DFT results

W(110) with a (2×1) overlayer of 0.5 ML O in threefold hollow sites, reaction RuO4 → RuO3* + O*, supercell area 1.13 nm², p_gas = 10 Pa by transition-state theory on r2SCAN+rVV10 (remark: this method missed its lab check on sticking probabilities; a higher saddle may lie on the way; a lower path may exist; other bonds change too) → log10(k_−1/s⁻¹) for the reverse step at 250 °C 10.1
bare TiN(100) surface, reaction 2 PC4H10O3* → PC4H10O2* + PC4H9O3* + HO* at a full inhibitor layer of butylphosphonic acid (bound by BuPO3H2 → PC4H10O3* + ½ H2; 5.6 per nm²), 1.78 nm² of surface per supercell by transition-state theory on r2SCAN+rVV10 (remark: this method missed its lab check on layers' densities and losses; other bonds change too; the products may lie far above their lowest places; with estimated vibrations) → log10(k_−1/s⁻¹) for the reverse step at 250 °C 12.1